DFT results

Calculations on the 193Ir Mössbauer spectrum of orthorhombic intermetallic Ti2VIr [Ama2, #40] with r2SCAN yield an isomer shift (IS) at the Ir site relative to Ir metal of 2.14 mm/s.
Calculations on the 193Ir Mössbauer spectrum of tetragonal intermetallic IrAuZn2 [P4/mmm, #123] with r2SCAN yield an isomer shift (IS) at the Ir site relative to Ir metal of -1.70 mm/s.
With r2SCAN, we obtain for the 193Ir Mössbauer spectrum of tetragonal intermetallic Ti2IrPt [P4/mmm, #123] an isomer shift (IS) at the Ir site relative to Ir metal of 1.14 mm/s.
Calculations on the 193Ir Mössbauer spectrum of tetragonal Cs2IrBr2F4 [I4/mmm, #139] with r²SCAN+rVV10 yield an isomer shift (IS) at the Ir site relative to Ir metal of -1.19 mm/s.
Calculations on the 193Ir Mössbauer spectrum of Mn2IrS6 [P-1] with r²SCAN+rVV10 yield an isomer shift (IS) at the Ir site relative to Ir metal of -0.47 mm/s.
With r2SCAN, we obtain for the 193Ir Mössbauer spectrum of cubic intermetallic TiIr2Be [Fm-3m, #225] an isomer shift (IS) at the Ir site relative to Ir metal of 0.38 mm/s and an Ir quadrupole splitting of 0.00 mm/s.
Calculations on the 193Ir Mössbauer spectrum of monoclinic Y2IrSi (yttrium iridium silicide) [P2_1/m, #11] with r2SCAN yield an isomer shift (IS) at the Ir site relative to Ir metal of 1.66 mm/s.
Calculations on the 193Ir Mössbauer spectrum of monoclinic intermetallic IrPt2Ga8 [C2/m, #12] with r2SCAN yield an isomer shift (IS) at the Ir site relative to Ir metal of -0.57 mm/s.
Calculations on the 193Ir Mössbauer spectrum of monoclinic intermetallic La3Ir2Cu4 [C2/m, #12] with r2SCAN yield an isomer shift (IS) at the Ir site relative to Ir metal of 2.06 mm/s.
With r2SCAN, we obtain for the 193Ir Mössbauer spectrum of NaAgIrF6 [P-31c] an isomer shift (IS) at the Ir site relative to Ir metal of -1.80 mm/s.
With r2SCAN, we obtain for the 193Ir Mössbauer spectrum of cubic intermetallic TiCoIrSn [F-43m, #216] an isomer shift (IS) at the Ir site relative to Ir metal of 0.26 mm/s and an Ir quadrupole splitting of 0.00 mm/s.
With r2SCAN, we obtain for the 193Ir Mössbauer spectrum of orthorhombic intermetallic VCrIrPt [Pmmm, #47] an isomer shift (IS) at the Ir site relative to Ir metal of 0.97 mm/s.
Calculations on the 193Ir Mössbauer spectrum of rhombohedral MgIr3Si7 (magnesium iridium silicide) [R-3c, #167] with r2SCAN yield an isomer shift (IS) at the Ir site relative to Ir metal of 0.58 mm/s.
With r2SCAN, we obtain for the 193Ir Mössbauer spectrum of tetragonal Mn2IrS4 (manganese iridium sulfide) [P4_122, #91] an isomer shift (IS) at the Ir site relative to Ir metal of -0.88 mm/s.
Calculations on the 193Ir Mössbauer spectrum of orthorhombic intermetallic Y2IrPtIn4 [Amm2, #38] with r2SCAN yield an isomer shift (IS) at the Ir site relative to Ir metal of -0.01 mm/s.
Calculations on the 193Ir Mössbauer spectrum of orthorhombic intermetallic Ca3IrAg [Fmmm, #69] with r2SCAN yield an isomer shift (IS) at the Ir site relative to Ir metal of 1.69 mm/s.